formula, space group, case, method, remark, result
potassium sodium gallium telluride (KNa3Ga4Te8), P21, "(111) slab, against: water", band alignment in G0W0 (on r2SCAN's bands), from the mean of two faces 1.1 eV apart; about 0.5 eV less on a face of like energy, "E_CBM − E(H⁺/H₂) at pH 7 (G0W0, vacuum energy scale) 0.74 eV; limiting driving force for water splitting at pH 7 on the most stable surface (G0W0) 0.74 eV"
KNaAl2Te2Se2(11-1), C2/c, against: water, band alignment in G0W0 (on r2SCAN's bands), about 0.6 eV less on a face of like energy; a learned potential puts a cut that couldn't be used 0.15 J/m² lower, "E_CBM − E(H⁺/H₂) at pH 7 (G0W0, vacuum energy scale) 1.86 eV"
strontium bismuth aluminum oxide (Sr2BiAlO6), P21/c, "(110) slab, against: water", band alignment in G0W0 (on r2SCAN's bands), from the mean of two faces 1.9 eV apart; about 1.7 eV less on a face of like energy; a learned potential puts a cut that couldn't be used 0.31 J/m² lower, "E_CBM − E(H⁺/H₂) at pH 7 (G0W0, vacuum energy scale) 0.53 eV; limiting driving force for water splitting at pH 7 on the most stable surface (G0W0) 0.53 eV"